DFT results

## HfTiMnRu in P4mm
r2SCAN results
remark: without LO-TO splitting
highest optical phonon frequency at Γ: 262 cm⁻¹

## L12 NbZn3 in Pm-3m
HSE06 results
density of states N(E) averaged over approximately E_F ± 0.2 eV: 0.305 states/eV per atom
⟨v_F⟩: 6.315 10⁵ m/s

## Sc4GaPS2 in P2/m
r2SCAN results
theoretical electronic band gap: 0.00 eV

## V4CoAg in P4/mmm
WC results
theoretical electronic band gap: 0.00 eV

## Ga2Al4P3As3 in P3m1
HLE17 results
CBM effective mass: 0.17 m_0

## In4GaN4Sb in R3m
SevenNet-l3i5 (machine-learned potential) results
formation energy from the elements: 0.08 eV/atom

## InAl3Sb2As2 in Cm
MACE-MPA-0 (machine-learned potential) results
cell volume per atom: 27.8 Å³ per atom

## La2PtNiB2N2 in P-4m2
SevenNet-0 (machine-learned potential) results
G_VRH: 42.93 GPa
Hill-averaged Young's modulus: 118.5 GPa
single-crystal elastic constant C11: 203.2 GPa
single-crystal elastic constant C12: 141.3 GPa
single-crystal elastic constant C13: 134.4 GPa
single-crystal elastic constant C33: 257.6 GPa